Calculated properties

| Formula | Space group | Case | Theory | Nb displacement from the ideal lattice site [Å] |
|---|---|---|---|---|
| ZnInGaO$_{4}$ | #160 | Nb$_\text{Ga}$, ordered host, defect in charge state +2 | DFT (r2SCAN) | 0.00 |
| corundum (Al$_{2}$O$_{3}$) | - | Nb$_\text{Al}$, charge state -1, 3 unpaired electrons | DFT (r2SCAN) | 0.04 |